Within r2SCAN+rVV10, a 5-layer stack of WSe2 in AbA BcB CbC AcA CbC stacking (site order: bottom to top, uppercase = anion) is found to have a lattice constant (fixed at the lone layer's) of 3.303 Å.